DFT results

Q: What does SevenNet-0 (machine-learned potential) give for Co4N (tetracobalt nitride) (Pm-3m, No. 221) ((111) in-plane biaxial strain of +1.5%) (remark: without LO-TO splitting)?
A: The maximum zone-center phonon frequency (no LO-TO splitting) is 357 cm^-1.

Task: estimate the r2SCAN result for BaCo2F6 (P-31m, No. 162) (+2.4% axial strain along [11-20] at fixed cross-section) (remark: without LO-TO splitting).
Answer: maximum zone-center phonon frequency (no LO-TO splitting) 437 cm^-1

Q: What does PBEsol give for ordered SnS0.6Se0.4 (R-3m, No. 166) (remark: without LO-TO splitting)?
A: The maximum zone-center phonon frequency (no LO-TO splitting) is 222 cm^-1.

Q: What does PET-OMat-S (machine-learned potential) give for Ca2Zn4B4ON (Cmmm, No. 65) (remark: without LO-TO splitting)?
A: The maximum zone-center phonon frequency (no LO-TO splitting) is 1382 cm^-1.